Calculated properties

In2GaSb3 (space group P3m1), Zn substituting for In (Zn_In) (site 1 of 2), sublattice concentration 1/8 by DFT-PBEsol => DOS near E_F (about ±0.4 eV) 0.151 states/eV per atom